DFT results

bilayer of WSiGeN4 (N-Ge-N-W-N-Si-N from the bottom) on MoSi2N4 with its upper layer shifted 5/6 of the cell's long diagonal from AbBcBbA AcCbCcA stacking, sites lettered from the bottom, anions in capitals, strained to a common lattice, AbBcBbA BaAcAaB is at 1/3; r2SCAN+rVV10 (remark: not checked against measurements); energy relative to AbBcBbA BaAcAaB stacking: 62.84 meV per unit cell; van der Waals gap (distance between facing atomic planes): 3.213 Å; electrostatic potential offset between vacuum plateaus (top minus bottom): 545.8 mV